First-principles data

Q: What does r2SCAN give for Cu3MgCo4O12 in Im-3, No. 204?
A: The total magnetic moment per atom is 0.05 Bohr magnetons per atom.

Task: estimate the PBE result for KMn3O6 in Cmcm, No. 63.
Answer: ρ_calc 3.61 g/cm³, formation energy ΔEcp relative to the most competing phases -19 meV/atom, cohesive energy (E_coh) 4.92 eV/atom and DOS at EF 0.63 per eV per atom